N vacancy near the SiO2/GaN interface, polar faces of GaN, 1.3 Å into the GaN from interface 1, the Ga face, (0001), of GaN against SiO2, at a site bonded to 4 Ga by HISS (remark: one site in one model; the defect moves or rebonds away from this site; includes a wider rearrangement of the stack; not converged with the cell's size; the same calculation in HSE06 missed its lab check) → disproportionation energy U_eff for 2 D^q → D^(q+1) + D^(q−1), q = +2 -0.29 eV, disproportionation energy U_eff for 2 D^q → D^(q+1) + D^(q−1), q = +1 1.08 eV